formula & space group & system & functional & remark & result \\
\hline
MnFe & P-3m1 & - & PET-OMat-S (machine-learned potential) & - & enthalpy of formation 0.08 eV/atom \\
tetragonal Mg₇Sn(100) & I4/mmm, #139 & film thickness 4.5 Å & MACE-MPA-0 (machine-learned potential) & - & surface formation energy 0.64 J/m^2 \\
monoclinic CrRh₅ & Cm, #8 & - & PBEsol+DMFT & - & highest long-lived on-site d-electron moment in the paramagnetic (PM) phase 0.627 Bohr magnetons; max. instantaneous d moment 2.223 Bohr magnetons; quasiparticle mass renormalization 1.297 \\
tetragonal HfTiMoCu(110) & P4mm, #99 & film thickness 9.1 Å & r2SCAN & - & mean distance to the closest neighbouring atom 2.618 Å; height difference between the highest and lowest nuclei in the film 6.985 Å; minimum interatomic distance 2.553 Å \\
stannite Cu₂ZnSnSe₄ & - & substitutional lithium impurity at the copper site, 1-in-10 replacement & N12 & - & substitution energy -1.46 eV \\
tetragonal NbMoO₅ & P4/nmm, #129 & - & r2SCAN & - & DOS within ~0.4 eV of E_F 0.315 states/eV per atom \\
mitrofanovite Pt₃Te₄ & - & substitutional niobium impurity at the platinum site (next to 6 Te), 1-in-12 replacement & PBEsol & - & DOS within ~0.4 eV of E_F 0.402 states/eV per atom \\
triclinic H₄CdCN₂OCl₂ & P1̄, #2 & substitutional selenium impurity at the chlorine site (2-fold site), 1-in-8 replacement & DD-RSH-CAM & - & calculated energy separation between the highest filled and lowest empty states 3.359 eV; net spin magnetization integrated over the cell 1 Bohr magnetons; maximum local spin moment 0.544 Bohr magnetons \\
1T-PtTe₂ & - & substitutional rhenium impurity at the platinum site, 1-in-9 replacement & HSE06 & - & DOS within ~0.4 eV of E_F 0.293 states/eV per atom \\
RbZn2BO3Cl2 & R32 & - & PBEsol & - & bulk modulus 33 GPa \\
Au2AgZn4 & R-3m & - & PBEsol & - & volume per atom 16.3 A^3/atom \\
trigonal LaZn₂As₂(101̄1) & P3̄m1, #164 & film thickness 9.7 Å & HSEsol & - & DOS within ~0.2 eV of E_F 0.336 states/eV per atom \\
orthorhombic Zn₅CdSnO₈ & Immm, #71 & - & SevenNet-l3i5 (machine-learned potential) & doubtful: the cell and its end members may not have kept one structure & Cd₆SnO₈–Zn₆SnO₈ mixing energy (Fm3̄m endmembers as reference) 21.93 meV per atom \\
hexagonal CaPdO₃ & P6₃22, #182 & - & r2SCAN & - & enthalpy of formation -1.64 eV/atom \\
Co2Al3 & P-3m1 & - & r2SCAN & - & cell length a 3.988 Å; lattice constant c 4.835 Å; theoretical density 4.958 g/cm^3; mean distance to the closest neighbouring atom 2.402 Å; avg. distance from Co to its 11 NNs 2.514 Å \\
orthorhombic CdHgOSe & Pca2₁, #29 & substitutional gold impurity at the mercury site, 1-in-8 replacement & optB88-vdW & doubtful: it includes the strain energy of another functional's geometry & substitution energy 0.95 eV \\
BaLaZn2Si2 & P-3m1 & Mg substituting for Zn, 1 in 8 & r2SCAN & - & cell length a 4.308 Å; lattice constant c 9.349 Å; mean dopant-site bond length (CN = 3) 2.570 Å; change in average atomic volume 1.719 % \\
monoclinic Ga₃AlN₃As & Pm, #6 & substitutional indium impurity at the gallium site (site 4 of 6), 1-in-12 replacement & HSE06 & - & DOS within ~0.4 eV of E_F 0.030 states/eV per atom \\
tetragonal Ta₂AuAl & P4/mmm, #123 & substitutional indium impurity at the aluminum site, 1-in-8 replacement & MACE-MPA-0 (machine-learned potential) & - & substitution energy 1.19 eV \\
cubic Cu₇P & Fm3̄m, #225 & - & HSE06 & - & DOS within ~0.4 eV of E_F 0.173 states/eV per atom \\
orthorhombic MgNi₅P₂(010) & Immm, #71 & film thickness 6.4 Å & PBEsol & - & calculated energy gap 0.00 eV \\
monoclinic YPd & P2₁/m, #11 & - & r2SCAN & - & cell length a 3.744 Å; b 4.553 Å; lattice constant c 5.571 Å; theoretical density 7.251 g/cm^3; mean distance to the closest neighbouring atom 2.904 Å; avg. distance from Y to its 7 NNs 2.984 Å \\
triclinic WMo₃Se₃Te₅ & P1, #1 & substitutional antimony impurity at the tellurium site (site 2 of 5), 1-in-10 replacement & PBEsol & doubtful: it includes the strain energy of another functional's geometry & substitution energy 1.04 eV \\
trigonal In₃Al₃P₂As₄ & P3m1, #156 & neutral phosphorus-on-arsenic antisite (site 4 of 4), calculated in a cell of 48 atoms & r2SCAN & - & calculated largest energy gap near the Fermi level 1.052 eV; calculated energy separation between the highest filled and lowest empty states 1.052 eV \\
Hf4AuZnC2 & P-6m2 & - & PBEsol & without LO-TO splitting & highest Γ-point phonon frequency 576 cm-1 \\
cubic Co₂₀Al₃B₆ & Fm3̄m, #225 & - & SevenNet-0 (machine-learned potential) & - & enthalpy of formation -0.32 eV/atom \\
CaH2F4 & Fddd & (010) surface, 5.0 Å film & PBEsol & - & calculated energy gap 7.32 eV \\
monoclinic La₃Au₂As₄(110) & C2/m, #12 & film thickness 7.9 Å & LDA & doubtful: it includes the strain energy of another functional's geometry & surface formation energy 0.98 J/m^2 \\
tetragonal GdCuOSe(100) & P4/nmm, #129 & film thickness 5.8 Å & PBEsol & - & total magnetic moment per atom 1.75 μ_B/atom \\
CoCu2 & P-6m2 & (11-20) surface, 6.2 Å film & PBEsol & - & work function Φ 4.56 eV \\
monoclinic SrCuBiS₃(010) & P2₁/m, #11 & film thickness 3.9 Å & vdW-DF2 & - & valence band maximum below the vacuum level 4.82 eV \\
tetragonal Zn₂PAt(110) & I4̄2d, #122 & film thickness 4.2 Å & r2SCAN & - & surface formation energy 0.38 J/m^2 \\